## AgCuBi2O2S2 (P-4m2, #115)
rev-vdW-DF2 results
hole conductivity effective mass (directional harmonic mean): 0.555 m_0
median photon energy of the optical transitions: 3.936 eV

## wolframite-type ScTaO4 (P2/c), -2.4% uniaxial strain along [010]
TM results
hole conductivity effective mass (directional harmonic mean): 2.693 m_0

## Mg2Cd2S3Se (C2, #5)
PBEsol results
hole conductivity effective mass (directional harmonic mean): 0.476 m_0
energy difference ΔE with respect to the Amm2 ordered configuration: 0.177 meV/atom

## HgZn3SSe3 (Cm, #8)
r2SCAN results
hole conductivity effective mass (directional harmonic mean): 0.262 m_0

## AuTlBr4 (C2/m, #12)
r2SCAN+rVV10 results
remark: doubtful
hole conductivity effective mass (directional harmonic mean): 1.226 m_0

## Sb2Se2S (R3m, #160)
TASK results
hole conductivity effective mass (directional harmonic mean): 0.235 m_0

## chalcopyrite MgSnSb2
PBEsol results
hole conductivity effective mass (directional harmonic mean): 0.089 m_0

## PbFCl-type LaSF, +1% biaxial strain parallel to (001)
mBJ results
hole conductivity effective mass (directional harmonic mean): 1.242 m_0

## Sn5Ge3O8 (I4mm), on the lattice of Pb5Ge3O8
r2SCAN results
hole conductivity effective mass (directional harmonic mean): 1.287 m_0
median photon energy of the optical transitions: 5.016 eV

## C9H5N (P-1, #2), +1.5% biaxial strain parallel to (001)
AK13 results
hole conductivity effective mass (directional harmonic mean): 4.919 m_0

## LiVPb2O6 (R3, #146)
r2SCAN results
hole conductivity effective mass (directional harmonic mean): 1.346 m_0

## C10H14N4NiO10 (P-1, #2), 2 GPa
r2SCAN+rVV10 results
remark: doubtful
hole conductivity effective mass (directional harmonic mean): 6.004 m_0